Computed values

Crystal & System & Method & Remark & Result \\
\hline
amidine formation on Ru(10$\bar{1}$1) via Me-amd(ad) + HCOOH(ad) → HMe-amd(ad) + HCOO(ad) & HMe-amd: N,N'-dimethylacetamidine, Me-amd: N,N'-dimethylacetamidinate & rev-vdW-DF2 & not checked against measurements & reaction energy at infinite separation of the adsorbed species -0.56 eV \\
incorporated water (one molecule, as H2O or two hydroxyls) in low-density InGaZnO$_{4}$ glass (ρ = 5.24 g·cm⁻³) & - & HSE06 (relaxed in HSE06) & a learned potential made the glass; not checked against measurements, and a related check on crystals missed & standard deviation over sites beside voids of the energy as two hydroxyls less that as the whole molecule 0.18 eV \\
hydroxylated m-ZrO$_{2}$($\bar{1}$11) surface (4.5 bridging OH/nm²) & inhibitor layer of butanal (bound by butanal + H* → C4H9O*), surface cell area 1.33 nm² & optB88-vdW//r2SCAN+rVV10 & r2SCAN+rVV10 missed its lab check on layers' densities and losses & differential reaction energy per molecule between coverages of 0 and 0.8 nm⁻² -1.41 eV; differential reaction energy per molecule between coverages of 0.8 and 1.5 nm⁻² -1.44 eV; differential reaction energy per molecule between coverages of 1.5 and 2.3 nm⁻² -1.44 eV; differential reaction energy per molecule between coverages of 2.3 and 3 nm⁻² -1.35 eV; differential reaction energy per molecule between coverages of 3 and 3.8 nm⁻² -0.64 eV \\
reaction NH$_{2}$OH + Si(OH)$_{3}$(OSiH$_{3}$) → Si(OH)$_{3}$(ONH$_{2}$) + SiH$_{3}$(OH) in aqueous solution & undissociated solutes at 1 mol L⁻¹ in pure water, no explicit solvent molecules & DLPNO-CCSD(T)/CBS//B3LYP-D4 plus ωB97M-V/SMD solvation & checked against only a few measurements & reaction free energy at 25 °C 19.9 kJ/mol \\